Calculated properties

HSE06-D3(BJ)//r²SCAN+rVV10 gives the reaction GeCl4(g) + H* → GeCl3* + HCl(g) (exchange with a surface group; the two bonds swap partners) at a surface Si atom on H-covered Si(110) (1.25 nm² cell) (remark: not checked against measurements) an E_act (adsorbed reactants → TS) of 2.36 eV, an E(TS) − E(separated reactants) of 1.92 eV, a reverse barrier from the adsorbed products of 2.38 eV and an overall activation energy (maximum energy increase from any state to any later state, including desorption) of 2.36 eV. HSE06-D3(BJ)//r²SCAN+rVV10 with a CCSD(T) cluster correction predicts that the etch step (*O)3Si(CH3) + HCl(g) → (*O)2SiCl(CH3) + *OH (HCl breaking the Si-O back bond) on a-SiO₂ with 4.1 Si-CH₃ groups/nm² (scission of the 1.66 Å bond at the Si with starting bonds Si-O 1.61, 1.64, 1.66 Å and Si-C 1.84 Å, in-plane cell area 1.45 nm²) (remark: r2SCAN+rVV10 missed its lab check on barriers; may include the release of crowding strain; one patch of a glass that a learned potential made; one site of one small amorphous model) has an E_act (adsorbed reactants → TS) of 1.59 eV, a ΔE‡ measured from the separated reactants of 1.23 eV and a reverse barrier of 2.16 eV.